DFT results

Pd₄Pt₅Cu₂ (C2/m)
functional: r²SCAN
average net Bader charge per Pd atom: 0.03 e
average net Bader charge per Pt atom: -0.18 e
average net Bader charge per Cu atom: 0.38 e